Sr4HfZrSn2O12 [I4/m, tetragonal] by MACE-MPA-0+D3(BJ) (machine-learned potential) => highest zone-centre vibration of the computed cell 774.0 cm⁻¹, energy of mixing from Sr2HfSnO6 and Sr2ZrSnO6 in the P4/m structure 0.645 meV/atom
zinc-blende CdSe [F-43m] by bond-order (force field) => highest zone-centre vibration of the computed cell 227.4 cm⁻¹
PbSiCSn [Cm, monoclinic] by SevenNet-0 (machine-learned potential) => highest zone-centre vibration of the computed cell 818.2 cm⁻¹
CdCl2-type CdBr2 [R-3m] by PET-MAD-S 1.6+D3(BJ) (machine-learned potential) => highest zone-centre vibration of the computed cell 162.5 cm⁻¹
Sr3CdIn2Al6Sb3 [P31m, trigonal] by PET-OMAD-S (machine-learned potential) => highest zone-centre vibration of the computed cell 271.4 cm⁻¹, energy of mixing from SrInAl2Sb and SrCdAl2Sb in the P3m1 structure 1.737 meV/atom
ZnCdSeTe [Cm, monoclinic] by Stillinger-Weber (force field) => highest zone-centre vibration of the computed cell 300.7 cm⁻¹, energy of mixing from Cd2SeTe and Zn2SeTe in the P3m1 structure 21.82 meV/atom
CaMgF4 [P4/mmm, tetragonal] by PBEsol => highest zone-centre vibration of the computed cell 443.9 cm⁻¹
KMgSb [P4/nmm, tetragonal] by PBEsol => highest zone-centre vibration of the computed cell 268.6 cm⁻¹
Ag2InGaSe4 [I-4, tetragonal] by revPBE+D3(BJ) => highest zone-centre vibration of the computed cell 238.9 cm⁻¹
CsRbAgInBr6 [F-43m, cubic] by PBE => highest zone-centre vibration of the computed cell 158.5 cm⁻¹
InGaPAs [I212121, orthorhombic] by SevenNet-0 (machine-learned potential) => highest zone-centre vibration of the computed cell 319.7 cm⁻¹, energy of mixing from In2PAs and Ga2PAs in the P-4m2 structure 11.11 meV/atom
HfTi3O8 [I-42m] by PBEsol => highest zone-centre vibration of the computed cell 788.6 cm⁻¹
InAlSb2 [P-4m2, tetragonal] by PBE => highest zone-centre vibration of the computed cell 302.7 cm⁻¹
CdI2-type MgI2 by PBE+D3(BJ) => highest zone-centre vibration of the computed cell 266.6 cm⁻¹
Tl2Ga2Se2TeS [Fmm2] by PBEsol => highest zone-centre vibration of the computed cell 322.1 cm⁻¹
La2YScO6 [Cm, monoclinic] by LDA => highest zone-centre vibration of the computed cell 582.6 cm⁻¹